Simulation summary

PdPtGe2 (010) (Pmn21), 17.2 Å film; DFT (PBEsol); average distance from each atom to its closest neighbor 2.484 Å; slab thickness between the outermost nuclei 16.27 Å; smallest interatomic separation 2.456 Å
HfZrTi2O8 (I-4m2), (100) surface, 6.8 Å film; DFT (PBE); electron affinity χ 4.01 eV
WMo (Cmmm), (100) surface, 7.9 Å film; MACE-MPA-0 (machine-learned potential); E_surf 3.64 J/m^2
Ag2O3 (silver(III) oxide) (Fdd2), (010) surface plane, 9.6 Å film; DFT (PBEsol); average distance from each atom to its closest neighbor 1.967 Å; slab thickness between the outermost nuclei 8.377 Å; smallest interatomic separation 1.946 Å
ordered Ga0.5Al0.5N (11-20) (P3m1), 4.8 Å film; DFT-LDA; electron affinity χ 4.28 eV
Bi2Te3 (R-3m), sheet, 3 layers; DFT-LDA; theoretical lowest direct bandgap 0.463 eV; vs experimental value: bulk Bi2Te3 (R-3m): smallest direct gap 0.18 eV
ordered WTe1.25Se0.75, nanosheet; HSE06@PBE (remark: doubtful); ionization energy 4.74 eV
Mn2GaAlSn2 (P4mm), neutral Ga vacancy, 24-atom cell; DFT (PBEsol); DOS near EF (about ±0.4 eV) 0.573 states/eV per atom; spin polarization near EF -21.80 %; net magnetic moment of the simulation cell (spin only) 15.86 Bohr magnetons; largest local magnetic moment (spin contribution) 2.169 Bohr magnetons